- SrCa$_2$Nb$_3$O$_9$ (No. 164): MACE-MPA-0 (machine-learned potential) (remark: doubtful: the cell and its end members may not have kept one structure) alloy formation enthalpy from the Pm$\bar{3}$m parent compounds SrNbO$_3$ and CaNbO$_3$ -3.904 meV/atom